Calculated properties

According to r²SCAN+U, RaCo3V2O8(OH)2 in R-3m has a saturation magnetic polarisation J$_s$ of 0.16 T.

At the r²SCAN+U level, V$_4$SnLi$_3$O$_{12}$ in P1 shows a saturation magnetic polarisation J$_s$ of 0.18 T.

At the r2SCAN level, PdCuLa$_2$O$_6$ in P2$_1$/c shows a saturation magnetic polarisation J$_s$ of 0.095 T and a spin polarization ratio at the Fermi level of -100 %.

At the r2SCAN level, InRhCoNb in F$\bar{4}$3m shows a saturation magnetic polarisation J$_s$ of 0.37 T and a spin polarization ratio at the Fermi level of 100 %.

According to r²SCAN+U, UCeLi$_2$F$_8$ in I$\bar{4}$ has a saturation magnetic polarisation J$_s$ of 0.29 T.

According to r2SCAN, CuFe$_2$Ti$_3$ in P4/mmm has a saturation magnetic polarisation J$_s$ of 0.024 T and a spin polarization ratio at the Fermi level of -14 %.

At the r2SCAN level, AlGaFe$_{14}$ in Cmmm shows a saturation magnetic polarisation J$_s$ of 2.19 T and a spin polarization ratio at the Fermi level of -39 %.

According to r2SCAN, monoclinic Sr3RhPd in P21/c has a saturation magnetic polarisation J$_s$ of 0.010 T and a spin polarization ratio at the Fermi level of -11 %.

At the r2SCAN level, Ag3Mg4Mo6O24 in P-1 shows a saturation magnetic polarisation J$_s$ of 0.022 T and a spin polarization ratio at the Fermi level of -100 %.

According to r²SCAN+U, Fe$_8$LaSr$_7$O$_{24}$ in Pm$\bar{3}$m has a saturation magnetic polarisation J$_s$ of 0.84 T and a spin polarization ratio at the Fermi level of 100 %.

At the r2SCAN level, IrFe$_2$Ge in F$\bar{4}$3m shows a saturation magnetic polarisation J$_s$ of 1.26 T and a spin polarization ratio at the Fermi level of -22 %.

According to r2SCAN, Mn$_5$Nb$_4$Sc in P4/mmm has a saturation magnetic polarisation J$_s$ of 0.39 T and a spin polarization ratio at the Fermi level of -25 %.

According to r²SCAN+U+rVV10, IrCoRbCl$_6$ in C2 has a saturation magnetic polarisation J$_s$ of 0.14 T.

According to r2SCAN, Rh$_3$FeTi$_8$ in P4/mmm has a saturation magnetic polarisation J$_s$ of 0.010 T and a spin polarization ratio at the Fermi level of -6 %.

According to r²SCAN+U, URb$_2$CsF$_8$ in I$\bar{4}$m2 has a saturation magnetic polarisation J$_s$ of 0.048 T.

At the r2SCAN level, Pt$_3$Pd$_2$Ni$_4$ in C2/m shows a saturation magnetic polarisation J$_s$ of 0.51 T and a spin polarization ratio at the Fermi level of -66 %.